{"compound": "tetragonal Cr1 Nb2 Pt9", "space_group": "P4/mmm", "system": "neutral Pt vacancy (V_{Pt}) (site 2 of 4), 24-atom simulation cell", "method": "r2SCAN meta-GGA", "density of states N(E) averaged over approximately E_F ± 0.4 eV [states/eV per atom]": 0.543, "spin polarization near the Fermi level [%]": 30.58, "total magnetic moment per cell [μ_B]": 8.312, "largest on-site spin moment [μ_B]": 3.676}
{"compound": "tetragonal Au2 Pd9 Pt1", "space_group": "P4/mmm", "system": "neutral Pd vacancy (V_{Pd}) (site 3 of 4), 24-atom simulation cell", "method": "r2SCAN meta-GGA", "density of states N(E) averaged over approximately E_F ± 0.4 eV [states/eV per atom]": 1.422}
{"compound": "trigonal Pt2 S2 Te4 Zr1", "space_group": "P3m1", "method": "vdW-DF2", "density of states N(E) averaged over approximately E_F ± 0.4 eV [states/eV per atom]": 0.392}
{"compound": "trigonal Au1 Pt2 Zn7", "space_group": "P3m1", "system": "substitutional Ni on the Pt site (Ni_{Pt}) (8-fold site), site fraction 1/6", "method": "HSE06 hybrid DFT", "density of states N(E) averaged over approximately E_F ± 0.4 eV [states/eV per atom]": 0.270}
{"compound": "Sn2Ge3", "space_group": "C2/m", "method": "r2SCAN meta-GGA", "remark": "doubtful: the average over energy may be far from the value at the Fermi level itself, and can even change the other way", "density of states N(E) averaged over approximately E_F ± 0.4 eV [states/eV per atom]": 0.078}
{"compound": "hexagonal Ni2 Si1", "space_group": "P-62m", "system": "substitutional In on the Si site (In_{Si}) (11-fold site), site fraction 1/9", "method": "r2SCAN meta-GGA", "remark": "doubtful: the average over energy may be far from the value at the Fermi level itself, and can even change the other way", "density of states N(E) averaged over approximately E_F ± 0.4 eV [states/eV per atom]": 0.378}
{"compound": "cubic Ba2 Ir3 O9", "space_group": "I23", "method": "r2SCAN meta-GGA", "density of states N(E) averaged over approximately E_F ± 0.4 eV [states/eV per atom]": 0.516}
{"compound": "orthorhombic Ag3 Cd2 Pd3", "space_group": "Fmmm", "method": "DFT-LDA", "density of states N(E) averaged over approximately E_F ± 0.4 eV [states/eV per atom]": 0.256}